Calculated properties

Crystal; System; Functional; Remark; Log10 of the net rate per site in s⁻¹, ignoring competing reactions (150 °C); Log10 of the net rate per site in s⁻¹, ignoring competing reactions (250 °C); Log10 of the net rate per site in s⁻¹, ignoring competing reactions (350 °C); Log10 of the net rate per site in s⁻¹, ignoring competing reactions (450 °C)
dried amorphous SiO₂ with 1.4 × 10¹⁴ free OH/cm² and strained, exposed surface Si; reaction O-H* + B2H6 → O-B2H5* + H2, 1.45 nm² cell, gas at 10 Pa; transition-state theory on r2SCAN+rVV10; "this method missed its lab check on sticking probabilities; one patch of a glass that a learned potential made; other bonds change too; the slab has a lower form; with estimated vibrations"; -7.8; -6.1; -4.9; -4.0